{"compound": "tetragonal NaPoSe2", "space_group": "I41/amd", "method": "DFT (LDA)", "remark": "doubtful: it includes the strain energy of another functional's geometry", "enthalpy of formation [eV per atom]": -0.56}